First-principles data

1. KSc(C₂O₄)₂·2H₂O (P6₂22): r2SCAN+rVV10 density of states effective mass for electrons 4.2 m₀, conduction-band effective DOS at 300 K 2.2e+20 cm^-3, spacing of the two lowest CBs 0.00 eV, mh* 13 m₀, hole DOS effective mass 12 m₀, 300 K effective density of valence-band states NV 9.9e+20 cm^-3
2. AgCs₂I₅ (Fmmm): r2SCAN+rVV10 density of states effective mass for electrons 3.6 m₀, conduction-band effective DOS at 300 K 1.7e+20 cm^-3, spacing of the two lowest CBs 2.28 eV, mh* 0.29 m₀, hole DOS effective mass 2.5 m₀, 300 K effective density of valence-band states NV 9.6e+19 cm^-3
3. UCa₂Tl₃Te₆ (C2/m): r2SCAN+rVV10 density of states effective mass for electrons 5.3 m₀, conduction-band effective DOS at 300 K 3.1e+20 cm^-3, energy separation to the next conduction band of the same spin 0.01 eV, mh* 0.72 m₀, hole DOS effective mass 0.82 m₀, 300 K effective density of valence-band states NV 1.9e+19 cm^-3
4. SmYBr3 (C2/m): r2SCAN+rVV10 density of states effective mass for electrons 4.5 m₀, conduction-band effective DOS at 300 K 2.4e+20 cm^-3, spacing of the two lowest CBs 0.01 eV, mh* 3.3 m₀, hole DOS effective mass 6.9 m₀, 300 K effective density of valence-band states NV 4.5e+20 cm^-3
5. C13H8N2O5 (Fdd2): r2SCAN+rVV10 density of states effective mass for electrons 3.5 m₀, conduction-band effective DOS at 300 K 1.6e+20 cm^-3, spacing of the two lowest CBs 0.00 eV, hole DOS effective mass 19 m₀, 300 K effective density of valence-band states NV 2.1e+21 cm^-3, ΔE(VB1–VB2) 0.00 eV
6. B8P4Br6 (P-1): r2SCAN+rVV10 density of states effective mass for electrons 4.7 m₀, conduction-band effective DOS at 300 K 2.5e+20 cm^-3, spacing of the two lowest CBs 0.23 eV, mh* 1.2 m₀, hole DOS effective mass 1.5 m₀, 300 K effective density of valence-band states NV 4.5e+19 cm^-3
7. NaLi2CoF6 (P1): r2SCAN+U density of states effective mass for electrons 36 m₀, conduction-band effective DOS at 300 K 5.5e+21 cm^-3, energy separation to the next conduction band of the same spin 0.02 eV, mh* 24 m₀, hole DOS effective mass 16 m₀, 300 K effective density of valence-band states NV 1.7e+21 cm^-3
8. C₄H₄N₂ (Pna2₁): r2SCAN+rVV10 density of states effective mass for electrons 7.8 m₀, conduction-band effective DOS at 300 K 5.5e+20 cm^-3, spacing of the two lowest CBs 0.00 eV, mh* 9.3 m₀, hole DOS effective mass 10 m₀, 300 K effective density of valence-band states NV 8.1e+20 cm^-3
9. Sr2SiSe4 (P21/m): r2SCAN+rVV10 density of states effective mass for electrons 1.5 m₀, conduction-band effective DOS at 300 K 4.7e+19 cm^-3, spacing of the two lowest CBs 0.04 eV, mh* 0.77 m₀, hole DOS effective mass 1.1 m₀, 300 K effective density of valence-band states NV 3.1e+19 cm^-3
10. PbNaP₃O₉ (P-1): r2SCAN density of states effective mass for electrons 2.6 m₀, conduction-band effective DOS at 300 K 1.1e+20 cm^-3, spacing of the two lowest CBs 0.38 eV, mh* 4.2 m₀, hole DOS effective mass 6.0 m₀, 300 K effective density of valence-band states NV 3.7e+20 cm^-3
11. La3AuSnS7 (P63): r2SCAN density of states effective mass for electrons 2.7 m₀, conduction-band effective DOS at 300 K 1.1e+20 cm^-3, spacing of the two lowest CBs 0.15 eV, mh* 1.3 m₀, hole DOS effective mass 2.2 m₀, 300 K effective density of valence-band states NV 8e+19 cm^-3
12. MnZnO₃ (Pnma): r2SCAN+U density of states effective mass for electrons 4.3 m₀, conduction-band effective DOS at 300 K 2.3e+20 cm^-3, energy separation to the next conduction band of the same spin 0.00 eV, separation between the spin-up and spin-down conduction band minima 0.78 eV, mh* 2.5 m₀, hole DOS effective mass 3.4 m₀
13. NbAlSr₄O₈ (P2₁/c): r2SCAN density of states effective mass for electrons 6.4 m₀, conduction-band effective DOS at 300 K 4.1e+20 cm^-3, spacing of the two lowest CBs 0.00 eV, mh* 17 m₀, hole DOS effective mass 9.0 m₀, 300 K effective density of valence-band states NV 6.8e+20 cm^-3
14. VNpCsCl₆ (P312): r2SCAN+U+rVV10 density of states effective mass for electrons 19 m₀, conduction-band effective DOS at 300 K 2e+21 cm^-3, energy separation to the next conduction band of the same spin 0.13 eV, hole DOS effective mass 20 m₀, 300 K effective density of valence-band states NV 2.3e+21 cm^-3, splitting between the top valence band and the next same-spin band 0.11 eV
15. K₃Rb₂CsCl₆ (C2/m): r2SCAN+rVV10 density of states effective mass for electrons 0.44 m₀, conduction-band effective DOS at 300 K 7.3e+18 cm^-3, spacing of the two lowest CBs 0.74 eV, mh* 4.7 m₀, hole DOS effective mass 7.4 m₀, 300 K effective density of valence-band states NV 5e+20 cm^-3
16. ScMnRbTe₃ (Cmcm): r2SCAN+rVV10 density of states effective mass for electrons 3.2 m₀, conduction-band effective DOS at 300 K 1.4e+20 cm^-3, energy separation to the next conduction band of the same spin 0.01 eV, mh* 0.69 m₀, hole DOS effective mass 0.99 m₀, 300 K effective density of valence-band states NV 2.5e+19 cm^-3
17. NpSr₂Cs₃O₆ (C2/m): r2SCAN density of states effective mass for electrons 5.0 m₀, conduction-band effective DOS at 300 K 2.8e+20 cm^-3, energy separation to the next conduction band of the same spin 0.14 eV, separation between the spin-up and spin-down conduction band minima 0.28 eV, mh* 35 m₀, hole DOS effective mass 9.0 m₀
18. lutetium calcium oxyborate (Cm): r2SCAN density of states effective mass for electrons 0.63 m₀, conduction-band effective DOS at 300 K 1.3e+19 cm^-3, spacing of the two lowest CBs 0.82 eV, mh* 6.1 m₀, hole DOS effective mass 8.7 m₀, 300 K effective density of valence-band states NV 6.4e+20 cm^-3
19. AlTlNa₂F₆ (R3): r2SCAN density of states effective mass for electrons 0.90 m₀, conduction-band effective DOS at 300 K 2.2e+19 cm^-3, spacing of the two lowest CBs 2.14 eV, mh* 9.0 m₀, hole DOS effective mass 27 m₀, 300 K effective density of valence-band states NV 3.5e+21 cm^-3
20. C₁₄H₆CuN₇ (C222₁): r2SCAN+rVV10 density of states effective mass for electrons 3.9 m₀, conduction-band effective DOS at 300 K 1.9e+20 cm^-3, spacing of the two lowest CBs 0.00 eV, mh* 31 m₀, hole DOS effective mass 18 m₀, 300 K effective density of valence-band states NV 1.8e+21 cm^-3
21. Eu₃SbO₇ (Cmcm): r2SCAN density of states effective mass for electrons 8.5 m₀, conduction-band effective DOS at 300 K 6.2e+20 cm^-3, energy separation to the next conduction band of the same spin 0.00 eV, separation between the spin-up and spin-down conduction band minima 2.89 eV, mh* 2.9 m₀, hole DOS effective mass 1.7 m₀
22. AgFeSe₂O₈ (C2/m): r2SCAN+U density of states effective mass for electrons 12 m₀, conduction-band effective DOS at 300 K 9.9e+20 cm^-3, energy separation to the next conduction band of the same spin 0.12 eV, mh* 7.7 m₀, hole DOS effective mass 11 m₀, 300 K effective density of valence-band states NV 8.9e+20 cm^-3
23. ScAg₂O₄ (C2/c): r2SCAN density of states effective mass for electrons 4.5 m₀, conduction-band effective DOS at 300 K 2.4e+20 cm^-3, energy separation to the next conduction band of the same spin 0.00 eV, mh* 4.2 m₀, hole DOS effective mass 5.0 m₀, 300 K effective density of valence-band states NV 2.8e+20 cm^-3
24. WTaCa₂O₆ (P2₁/c): r2SCAN+U density of states effective mass for electrons 3.9 m₀, conduction-band effective DOS at 300 K 1.9e+20 cm^-3, energy separation to the next conduction band of the same spin 0.00 eV, mh* 8.0 m₀, hole DOS effective mass 12 m₀, 300 K effective density of valence-band states NV 1e+21 cm^-3
25. MgBa₂F₆ (P2₁/c): r2SCAN density of states effective mass for electrons 0.53 m₀, conduction-band effective DOS at 300 K 9.8e+18 cm^-3, spacing of the two lowest CBs 1.03 eV, mh* 15 m₀, hole DOS effective mass 25 m₀, 300 K effective density of valence-band states NV 3.1e+21 cm^-3
26. WK₃F₇ (Cm): r2SCAN+U density of states effective mass for electrons 0.41 m₀, conduction-band effective DOS at 300 K 6.5e+18 cm^-3, energy separation to the next conduction band of the same spin 0.27 eV, separation between the spin-up and spin-down conduction band minima 0.18 eV, hole DOS effective mass 18 m₀, 300 K effective density of valence-band states NV 1.8e+21 cm^-3
27. FrICl₂ (R-3m): r2SCAN+rVV10 density of states effective mass for electrons 2.4 m₀, conduction-band effective DOS at 300 K 9.3e+19 cm^-3, spacing of the two lowest CBs 3.25 eV, mh* 1.7 m₀, hole DOS effective mass 4.2 m₀, 300 K effective density of valence-band states NV 2.2e+20 cm^-3
28. MoBiO₄Br (C2/m): r2SCAN density of states effective mass for electrons 2.3 m₀, conduction-band effective DOS at 300 K 8.7e+19 cm^-3, spacing of the two lowest CBs 0.36 eV, mh* 1.8 m₀, hole DOS effective mass 8.0 m₀, 300 K effective density of valence-band states NV 5.7e+20 cm^-3
29. CuCs₂H₃ (P6₃/mmc): r2SCAN+rVV10 density of states effective mass for electrons 4.0 m₀, conduction-band effective DOS at 300 K 2e+20 cm^-3, spacing of the two lowest CBs 0.00 eV, mh* 1.2 m₀, hole DOS effective mass 1.8 m₀, 300 K effective density of valence-band states NV 6.1e+19 cm^-3
30. UBaTlSe₄ (I4mm): r2SCAN+rVV10 density of states effective mass for electrons 7.5 m₀, conduction-band effective DOS at 300 K 5.2e+20 cm^-3, energy separation to the next conduction band of the same spin 0.00 eV, mh* 0.79 m₀, hole DOS effective mass 1.3 m₀, 300 K effective density of valence-band states NV 3.8e+19 cm^-3
31. BaAgAsSe3 (C2/m): r2SCAN+rVV10 density of states effective mass for electrons 0.64 m₀, conduction-band effective DOS at 300 K 1.3e+19 cm^-3, spacing of the two lowest CBs 0.36 eV, mh* 1.3 m₀, hole DOS effective mass 2.1 m₀, 300 K effective density of valence-band states NV 7.4e+19 cm^-3
32. NaCuHg2F8 (Cmmm): r2SCAN density of states effective mass for electrons 6.8 m₀, conduction-band effective DOS at 300 K 4.4e+20 cm^-3, energy separation to the next conduction band of the same spin 0.28 eV, mh* 6.3 m₀, hole DOS effective mass 9.7 m₀, 300 K effective density of valence-band states NV 7.6e+20 cm^-3